DFT results

At the transition-state theory on ωB97M(2)//PBE0-D3(BJ) level, the gas-phase reaction Ru(EtCp)2 + H2 → Ru(EtCp)H + EtCpH (remark: not checked against measurements; the saddle lies below the separated products; far from the other functionals; oxidative addition wasn't searched) shows a log10 of the rate per molecule in s⁻¹ under 100 Pa of the co-reactant (200 °C) of -31.0, a log10 of the rate per molecule in s⁻¹ under 100 Pa of the co-reactant (300 °C) of -23.6 and a log10 of the rate per molecule in s⁻¹ under 100 Pa of the co-reactant (400 °C) of -18.4.
According to transition-state theory on r2SCAN+rVV10, HfCl4 adsorbed on a full inhibitor layer of aniline (bound by aniline + OH* → C6H6N* + H2O; 2.7 per nm²), less one molecule per cell, on amorphous MoO₃ with 4.1 OH/nm² (model of the native oxide on Mo) (1.46 nm² cell, gas at 10 Pa) (remark: not checked against measurements; one patch of a glass that a learned potential made; with estimated vibrations) has a log10 of the equilibrium fractional coverage by the intact molecule, ignoring reactions (250 °C) of -0.6.
According to optB88-vdW//rev-vdW-DF2, atomic Al adsorbed on Al-terminated θ-CuAl2(001) precovered with 2.7 dmap per nm² (1.83 nm² cell, dmap: 1-dimethylamino-2-propoxide) (remark: the same calculation in rev-vdW-DF2 missed its lab check on clean surfaces; the surface itself rearranges; the search may have missed a lower arrangement of the layer; the clean surface's cell may differ in width) has a change in adsorption energy from the clean surface (positive if weaker) of 0.27 eV.
According to PBEsol on r2SCAN+rVV10 geometries, Y in place of Hf at the 180° domain wall on (100) in polar orthorhombic (Pca21) HfO2 (with the tetragonal pattern kept and the polar layers in register, charge -1, defect at (0, 0, 0) of the non-polar parent's cell, one defect per 51 Å² of wall) (remark: not checked against measurements; the fixed cell favours places midway through a step; uncorrected for its images' field, which can attract the wall) has a binding energy to the wall (positive if they attract) of 0.068 eV.
According to RPBE//r2SCAN+rVV10, the reaction Si(OH)(OtBu)3 → Si(OtBu)3* + OH* (Si(OH)(OtBu)3 = tris(tert-butoxy)(hydroxy)silane) on clean (110) facet of Mo (1.12 nm² cell) (remark: r2SCAN+rVV10 missed its lab check on barriers; crowded by its periodic images; the adsorbed molecule has a nearly broken bond) has an activation barrier (from the adsorbed state) of -0.04 eV.
According to harmonic transition-state theory on optB88-vdW//rev-vdW-DF2, bond cleavage in Mo(NH₂)Cl₂* yielding Mo(NH₂)Cl* and Cl* on the Mo/N-terminated (001) facet of β-phase Mo₂N (remark: the same calculation in rev-vdW-DF2 missed its lab check on barriers) has a log10 of the forward rate constant in s⁻¹ (200 °C) of 12.4, a log10 of the forward rate constant in s⁻¹ (300 °C) of 12.4 and a log10 of the forward rate constant in s⁻¹ (400 °C) of 12.5.
At the rev-vdW-DF2 level, the band of the Mo-O stretch of O bonded to Al and Mo (one mode per cell) at the reacting site after the step O-H* + MoF6 → O-MoF5* + HF on hydroxyl-covered (0001) face of alpha-Al₂O₃ with 15.3 bridged OH groups/nm² (1.4 nm² cell) (remark: the product may have lower forms) shows a mean length of the stretching bonds of 1.771 Å.
At the transition-state theory on r2SCAN-D4//PBE0-D3(BJ) level, the gas-phase reaction GaH2(CF3) → GaH + CHF3 (remark: not checked against measurements) shows a log10 of the high-pressure rate constant in s⁻¹ (200 °C) of -11.2, a log10 of the high-pressure rate constant in s⁻¹ (300 °C) of -6.9 and a log10 of the high-pressure rate constant in s⁻¹ (400 °C) of -3.8.
At the PBEsol ΔSCF on r2SCAN geometries level, a defect pair of S substituting for O and an interstitial N atom in monoclinic HfO₂ (charge -3, on the O site with 3 Hf at 2.04 to 2.14 Å, atom: Hf with 5 O at 2.04 to 2.46 Å, 1 N at 2.06 Å and 1 S at 2.51 Å, 2.1 Å from the defect) (remark: such values missed their lab check, which had only other elements; the frozen core may make Hf's shifts 10 to 20% too large) shows a core-level Hf 4f binding-energy shift (relative to the perfect crystal) of -1.17 eV.
At the transition-state theory on r2SCAN+rVV10 (no better than guessing on published processes) level, the initial uptake of bis(ethylcyclopentadienyl)ruthenium after the inhibitor 3-hexyne (100 Pa; a full layer wherever it stays) on pair of bare Ru(0001) and, as its reference, amorphous TiO₂ with 4.1 OH/nm² (precursor at 10 Pa) (remark: this method missed its lab check on sticking probabilities; first steps on ideal surfaces, not a film's selectivity; one patch of a glass that a learned potential made; this approach missed its lab check on selectivity; uptake on Ru(0001) is rough; uptake on TiO2 is rough) shows a log10 of the uptake rate on Ru(0001) over that on TiO2 (150 °C) of 18.9, a log10 of the uptake rate on Ru(0001) over that on TiO2 (250 °C) of -3.3 and a log10 of the uptake rate on Ru(0001) over that on TiO2 (350 °C) of -3.2.
According to r2SCAN+rVV10, wurtzite GaN ((0001) film at -1% biaxial strain, single domain) (remark: not checked against measurements) has a piezoelectric constant e33 of 0.69 C/m², a piezoelectric constant e31 of -0.54 C/m², a piezoelectric constant e15 of -0.37 C/m² and a piezoelectric constant e31,f of a clamped film of -0.71 C/m².
According to RPBE//rev-vdW-DF2, adsorbed SiCl₂ on Cu(111) (remark: the same calculation in rev-vdW-DF2 missed its lab check) has an adsorption energy (negative if bound) of -1.19 eV and a formation energy (against HCl(g), SiH4(g) and H2(g)) of -1.27 eV.
At the r2SCAN level, the 11 O atoms (those within 4 Å of the defect) at an O vacancy holding one H (charge -1; as H on metal; the missing O was bonded to 3 In; nearest metals In at 2.1 Å, In at 2.1 Å, In at 3.1 Å, In at 3.6 Å and Ga at 3.7 Å) in amorphous In-Ga-Zn oxide (In:Ga:Zn = 10:1:1) (remark: not checked against measurements; a learned potential made the glass; it may ionize in a larger cell; metals trap two of the electrons, and in HSE06 such forms are almost never as stable as charge +1; includes a lasting rearrangement of the glass; without the cell's charged background, about 0.2 eV higher per unit of positive charge) shows a mean initial-state O 1s binding-energy shift (relative to the same atoms without the defect) of -0.07 eV.
At the a mean-field microkinetic model on rev-vdW-DF2 (worse than guessing on published processes) level, thermal ALD of RuAl on Al-terminated RuAl(100) from Ru(tmm)(CO)3, then Al(CH3)3, then H2 (doses: 10 Pa for 2 s then 100 Pa for 10 s then 100 Pa for 10 s, with 5 s purges, tmm: trimethylenemethane) (remark: this model missed its lab check; growth from the precursor alone may be false; the model has no sink for the precursor's carbon, so any that stays limits growth; unlimited, CVD-like growth from an endless supply of gas, off the film's composition, with solid C favoured; the co-reactant alone keeps depositing its own metal) shows a net Al growth per cycle (400 °C) of 3.2 atoms/nm² and a net Ru growth per cycle (400 °C) of 0.78 atoms/nm².
At the LAK on r2SCAN geometries level, a Zn atom (bonded to 4 O; 2.46 Å from the defect) at interstitial H (charge -1; as a hydroxyl; nearest metals Zn at 2.5 Å, In at 2.7 Å, Ga at 2.9 Å, In at 3.0 Å and In at 3.0 Å) in InGaZnO₄ (amorphous, quench rate = 270 K/ps) (remark: such values missed their lab check; a learned potential made the glass; it may ionize in a larger cell; metals trap two of the electrons, and in HSE06 such forms are almost never as stable as charge +1) shows a quadrupole coupling C_Q of ⁶⁷Zn of -20.4 MHz.
According to r2SCAN, vacancy-compensated Co-doped Pca2₁ HfO₂, Co on 3.12% of cation sites and vacancies on 1.56% of O sites (stress-free, one quasi-random Hf31CoO63 cell, uniform polarization reversal with oxygen crossing the cation planes, through Pbcm) (remark: the same calculation in r2SCAN+rVV10 missed its lab check; real films switch at far lower fields) has an intrinsic coercive field from the path's steepest slope (forward) of 17.9 MV/cm and an intrinsic coercive field from the path's steepest slope (backward) of 17.9 MV/cm.
According to r2SCAN+rVV10, an inhibitor layer of pyridine (bound by pyridine → C5H4N* + H*) on Cu₂O(100) model of the Cu native oxide, with 5.6 bridging OH sites per nm² (1.43 nm² cell, 0.7 molecules per nm²) (remark: this layer may not form) has a change in the cell's dipole moment from the uninhibited surface (positive if its positive end points outward) of 0.00 e Å.
At the RPBE level, the Σ3 (22-1)/(001)[1-10] asymmetric tilt grain boundary in CsCl-type IrAl (remark: not checked against measurements) shows a grain boundary energy of 0.891 J/m².
According to ωB97M-V/SMD//B3LYP-D4 with no outer waters, [PO(OH)₃](aq) (tetrahedral, singlet) has a Wiberg bond order from P to oxo of 1.22 and a Wiberg bond order from P to hydroxide of 0.78.
According to scalar-relativistic r2SCAN, the Y + Re system (two neutral atoms in free space) (lowest electronic state found, spin-unrestricted) has a net number of unpaired spins (1.4 Å apart) of 0.00, a net number of unpaired spins (1.5 Å apart) of 0.00, a net number of unpaired spins (1.6 Å apart) of 0.00 and a net number of unpaired spins (1.8 Å apart) of 2.
At the transition-state theory on CCSD(T)//PBE0-D3(BJ) level, the gas-phase reaction Si(OEt)4 + HF → SiF(OEt)3 + EtOH (remark: not checked against measurements; the barrier from the reactants' complex may be much higher) shows a log10 of the rate per molecule in s⁻¹ under 100 Pa of the co-reactant (200 °C) of -4.1, a log10 of the rate per molecule in s⁻¹ under 100 Pa of the co-reactant (300 °C) of -3.0 and a log10 of the rate per molecule in s⁻¹ under 100 Pa of the co-reactant (400 °C) of -2.2.
At the r2SCAN with semicore states level, a Ga atom (bonded to 4 O at 1.84 to 1.89 Å) in a-InGaZnO (In:Ga:Zn = 1:1:2) (defect-free, quenched sample 5) (remark: such values missed their lab check; a learned potential made the glass) shows a quadrupole coupling C_Q of ⁷¹Ga of -9.1 MHz.
According to r2SCAN, La,Ta-codoped polar orthorhombic HfO₂ (Pca2₁) with 3.12% La and 3.12% Ta on the cation sites (stress-free, one quasi-random Hf30LaTaO64 cell, lowest unconstrained path found for polarization reversal in 32 formula units) (remark: not checked against measurements) has a switching barrier of 63.0 meV per formula unit.
At the HSE06+rVV10 on r2SCAN+rVV10 geometries level, one In atom on suspended single-layer 1H-MoSe₂ with a vacancy cluster of one Mo plus three nearest-neighbour Se atoms, cut from the top face (remark: the same calculation in r2SCAN+rVV10 missed its lab check) shows a binding energy (at its deepest site, against the free atom, positive if bound) of 3.03 eV, an energy relative to the free atom (at the transition state for passing through) of -2.49 eV, an energy relative to an adatom on the pristine sheet (at its deepest site) of -1.71 eV and an energy relative to an adatom on the pristine sheet (at the transition state for passing through) of -1.17 eV.
According to B2GP-PLYP-D3(BJ)//ωB97X-D3(BJ), dissociative ionization of gaseous MoOBr into MoO + Br⁺ + 2 e⁻ by electron impact (remark: not checked against measurements) has a thermochemical threshold energy at 0 K of 15.88 eV.
According to DD-PBE0 on r2SCAN+rVV10 geometries, rock-salt MgO ((001) film clamped to the lattice of TiN, space group I4/mmm) (remark: not checked against measurements; functionals give different space groups) has a calculated band gap of 7.9 eV.
At the PBE0-D3(BJ)//ωB97X-D3(BJ) level, gaseous SiF(NHMe) (name: fluoro(methylamido)silicon) (remark: not checked against measurements) shows a vertical ionization energy of 9.36 eV and an adiabatic ionization energy of 8.92 eV.
At the ωB97M-V/C-PCM//B3LYP-D4 level, the reaction of H₃O⁺(aq) with the low-k SiOCH model cluster SiF₃-CH₃ that hydrolyzes the Si–C bond (2 further explicit waters, etchant at 1 mol/L, associative path) (remark: this method missed its lab check; the change with temperature is unreliable; probably too high, as the hydronium must stay beside the bond) shows a log10 of the Eyring rate per bond in s⁻¹ (80 °C, 1 mol/L of etchant) of -17.9 and a log10 of the Eyring rate per bond in s⁻¹ (160 °C, 1 mol/L of etchant) of -13.8.
According to optB88-vdW//rev-vdW-DF2, SiH₂CH₃(ads) → CH₃(ads) + SiH₂(ads) on ScSi(010) (Sc/Si termination, cell axes c < a < b) (remark: the same calculation in rev-vdW-DF2 missed its lab check; the program warned about an electronic state) has an activation barrier from the adsorbed reactant of 0.76 eV.
At the r2SCAN+rVV10 level, SiH₂Cl₂/Ge(100)-(2×1)-Cl (one Cl bonded to each dimer atom) (coverage 0.78 per nm², intact) shows a net Bader charge on the adsorbate of -0.01 e and a vacuum level shift on adsorption of 0.25 eV.
At the LAK on r2SCAN geometries level, an In atom (with a share of the trapped electrons; neighbours O at 2.15, 2.18, 2.21, 2.22 and 2.25 Å; nearest metal In at 2.89 Å; 2.55 Å from the defect) at interstitial H (charge -1; as a hydroxyl; nearest metals Zn at 2.3 Å, Zn at 2.5 Å, In at 2.5 Å, In at 2.8 Å and Ga at 3.0 Å) in a-InGaZnO (In:Ga:Zn = 3:1:1) (remark: such values missed their lab check, which had only other elements; a learned potential made the glass; metals trap two of the electrons, and in HSE06 such forms are almost never as stable as charge +1; includes a lasting rearrangement of the glass) shows a quadrupole coupling C_Q of ¹¹⁵In of 132 MHz and a field-gradient asymmetry η of 0.81.
At the HSE06 level, HfO₂:In,Nb (12.5 and 12.5 cat%, respectively) in the monoclinic P21/c phase (stress-free, one quasi-random Hf24In4Nb4O64 cell) (remark: not checked against measurements) shows a shortest edge of the pseudocubic cell of 5.119 Å, a middle edge of the pseudocubic cell of 5.157 Å and a longest edge of the pseudocubic cell of 5.312 Å.